Calculated properties

At the PBEsol on HSE06 geometries level, a Cd dopant on a Sn site (Cd_{Sn}) in tetragonal rutile SnO2 (charge 0, spin 1, about D2h symmetry, nucleus: Sn with 6 O at 2.06 to 2.07 Å, 4.21 Å from the atom with the most spin, mean of 8 alike) (remark: the isotropic part lacks core polarization) shows an isotropic ¹¹⁹Sn hyperfine coupling a of 9.41 MHz and an axial ¹¹⁹Sn hyperfine coupling b (A∥ = a + 2b) of -0.21 MHz.